DFT results

Formula; Symmetry; Method; Incompressibility [GPa]
B2NP; P3m1; PET-MAD-S 1.6 (machine-learned potential); 225